[PET-MAD-S 1.6+D3(BJ) (machine-learned potential)] HfTi2S6 (P-31m, trigonal), -1% (0001) biaxial strain (remark: without LO-TO splitting): top zone-centre optical mode = 384 cm⁻¹
[HSE06] KBaTi2O6 (Fm-3m, cubic) (remark: without LO-TO splitting): top zone-centre optical mode = 772 cm⁻¹
[PBEsol] MgCd3Te4 (P3m1), +1% uniaxial strain along [1-100] (remark: without LO-TO splitting): top zone-centre optical mode = 255 cm⁻¹
[PBEsol] TaWMo2P4 (Pmm2, orthorhombic) (remark: without LO-TO splitting): top zone-centre optical mode = 454 cm⁻¹